Calculated properties

With r2SCAN+U+rVV10, we obtain for BiI3-type iron trichloride a stabilisation energy of spiral magnetic order with respect to the lowest-energy collinear order of 0.0 meV per magnetic atom, a spin rotation per unit length along the spiral propagation direction of 0 ° per nm, a canting angle from collinear alignment of the spin spiral's closest spins that rotate relative to each other of 0.00 ° and a proportion of the spin-twist energy penalty cancelled by competing interactions of 35 %.